When a (100) slab of monoclinic SnSi2Ge3 (C2/m, monoclinic) (17.2 Å film, hydrogen-capped) is calculated with LAK, the ionization energy is 4.6 eV.
When a (110) slab of monoclinic SrSbS2I (P21/m, monoclinic) (12.6 Å film) is calculated with SOGGA, the ionization energy is 5.8 eV.